First-principles data

| crystal | system | functional | remark | result |
|---|---|---|---|---|
| rupture of the silicon–silicon bond in a SiH₂(OH)-SiH₃ cluster representing silicon by HF together with H₃O⁺ in aqueous medium | associative reaction path, 1 M etchant as a preformed complex, 3 added explicit waters | LC-ωPBE-D3(BJ)/SMD//B3LYP-D4 | this method missed its lab check | Gibbs free energy of the reactant complex relative to the separated reactants at 25 °C 28.3 kJ mol⁻¹; G(TS1) − ΣG(isolated reactants) at 25 °C (Si–F bond formation and 3 H transfers) 46.2 kJ mol⁻¹; Gibbs free energy change for forming the intermediate adduct from the separated reactants at 25 °C 14.4 kJ mol⁻¹; Gibbs energy at 25 °C of the second activated complex (Si–Si bond scission and 3 hydrogen transfers) taking the separated reactants as zero 119.7 kJ mol⁻¹; G(product complex) − G(separated reactants) at 25 °C -91.2 kJ mol⁻¹ |
| breaking of the In-O bond in a cluster model of In₂O₃, InF₂(H₂O)-OIn(OH)₂(H₂O), on reaction with H₃PO₄ in the aqueous phase | 3 additional explicit waters, etchant concentration 1 mol/L, via initial coordination of the entering group to the metal | LC-ωPBE-D3(BJ)/SMD//B3LYP-D4 | this method missed its lab check; includes the metal's uptake of water; the metal may hold too few waters; forms with a further bridge, which can be much lower, were left out | Gibbs free energy of the reactant complex relative to the separated reactants at 25 °C -99.3 kJ mol⁻¹; ΔG_TS1 relative to the sum of the isolated reactants (In–O bond making, T = 25 °C) -83.7 kJ mol⁻¹; G_rel of the intermediate after coordination of a new non-water ligand to the metal and before bond cleavage (25 °C, reference: separated reactants) -116.4 kJ mol⁻¹; ΔG(TS2, In–O cleavage + H transfer) vs. separated reactants at 25 °C -84.1 kJ mol⁻¹; G(product complex) − G(separated reactants) at 25 °C -92.5 kJ mol⁻¹ |
| the aqueous oxidation of the Si-C bond of Si(OH)F2-CH2SiH3 (a cluster model of SiC or SiCO) by H2O2 | 3 further explicit waters, etchant at 1 mol/L, multistep oxidation | LC-ωPBE-D3(BJ)/SMD//B3LYP-D4 | this method missed its lab check | Gibbs free energy of the reactant complex relative to the separated reactants at 25 °C 23.5 kJ mol⁻¹; Gibbs free energy change for forming the intermediate adduct from the separated reactants at 25 °C 62.9 kJ mol⁻¹; free energy of the second transition state with respect to the isolated reactants, C–O bond making, Si–C bond breaking, O–O bond breaking and H transfer, 25 °C 159.0 kJ mol⁻¹; G(product complex) − G(separated reactants) at 25 °C -292.9 kJ mol⁻¹ |
| aqueous cleavage of the Si-O bond of Si(OH)F2-OH by HF2⁻ with NH4⁺ | associative reaction path, 1 M etchant as a preformed complex, 3 added explicit waters | DLPNO-CCSD(T)/CBS//B3LYP-D4 plus ωB97M-V/SMD solvation | this method missed its lab check | Gibbs free energy of the reactant complex relative to the separated reactants at 25 °C 13.1 kJ mol⁻¹; Gibbs free energy of the first transition state (Si-F bond formation and H transfer) relative to the separated reactants at 25 °C 30.3 kJ mol⁻¹; ΔG for forming the first intermediate, an adduct, from the separate reactants at 25 °C -3.6 kJ mol⁻¹; ΔG of the second intermediate vs. separated reactants (adduct, 25 °C) 16.1 kJ mol⁻¹; G_rel of the 3rd TS (Si-O bond-breaking step, T = 25 °C, zero at isolated reactants) 26.6 kJ mol⁻¹; G(product complex) − G(separated reactants) at 25 °C -24.0 kJ mol⁻¹ |
| OH⁻-mediated Si–Ge bond scission in the SiGe model cluster Si(OH)₃-Ge(GeH₃)₃ in water | associative attack at 1 molar etchant, with 3 more water molecules included explicitly | r²SCAN-D4/SMD//B3LYP-D4 | this method missed its lab check | Gibbs free energy of the reactant complex relative to the separated reactants at 25 °C -23.6 kJ mol⁻¹; ΔG_TS1 relative to the sum of the isolated reactants (Si–O bond making, T = 25 °C) 32.3 kJ mol⁻¹; ΔG for forming the first intermediate, an adduct, from the separate reactants at 25 °C -2.6 kJ mol⁻¹; ΔG(IM2) relative to isolated reactants (bond cleaved, new group on central atom, T = 25 °C) -66.8 kJ mol⁻¹; Gibbs free energy of TS3 (H transfer) relative to the separated reactants at 25 °C -51.7 kJ mol⁻¹; G(product complex) − G(separated reactants) at 25 °C -99.3 kJ mol⁻¹ |
| hydrolytic Si–H bond scission in Si(SiH₃)F₂–H promoted by the acid H₃O⁺ in aqueous solution (silicon cluster model) | associative attack at 1 molar etchant, with 3 more water molecules included explicitly | ωB97M-V/C-PCM//B3LYP-D4 | this method missed its lab check; probably too high, as the hydronium must stay beside the bond | Gibbs free energy of the reactant complex relative to the separated reactants at 25 °C 39.4 kJ mol⁻¹; ΔG for forming the first intermediate, an adduct, from the separate reactants at 25 °C 65.5 kJ mol⁻¹; ΔG of the second intermediate vs. separated reactants (adduct, 25 °C) 90.9 kJ mol⁻¹; relative Gibbs energy of transition state 3 (separated reactants = 0), Si–H bond cleavage and H transfer, 25 °C 115.7 kJ mol⁻¹; G(product complex) − G(separated reactants) at 25 °C -48.8 kJ mol⁻¹ |
| aqueous-phase Si–N bond breaking by H₃PO₄ in silicon nitride modeled by the Si(OH)₃-NH₂ cluster | without additional explicit water molecules, etchant 1 mol L⁻¹, associative route | ωB97M-V/C-PCM//B3LYP-D4 | this method missed its lab check | Gibbs free energy of the reactant complex relative to the separated reactants at 25 °C -11.4 kJ mol⁻¹; ΔG_TS1 relative to the sum of the isolated reactants (Si–O bond making, T = 25 °C) -3.7 kJ mol⁻¹; Gibbs free energy change for forming the intermediate adduct from the separated reactants at 25 °C -41.1 kJ mol⁻¹; Gibbs free energy change ΔG on going from the separated reactants to the second TS (Si–N scission) at 25 °C -26.4 kJ mol⁻¹; G(product complex) − G(separated reactants) at 25 °C -79.1 kJ mol⁻¹ |
| the aqueous cleavage of the Ge-Si bond of Ge(OH)F2-SiH3 (a cluster model of SiGe) by HF | 3 further explicit waters, etchant at 1 mol/L, associative path | ωB97M-V/SMD//B3LYP-D4 | this method missed its lab check | Gibbs free energy of the reactant complex relative to the separated reactants at 25 °C 25.9 kJ mol⁻¹; Gibbs free energy change for forming the intermediate adduct from the separated reactants at 25 °C 18.5 kJ mol⁻¹; ΔG(TS2, Ge–Si cleavage + H transfer) vs. separated reactants at 25 °C 193.7 kJ mol⁻¹; G(product complex) − G(separated reactants) at 25 °C 3.2 kJ mol⁻¹ |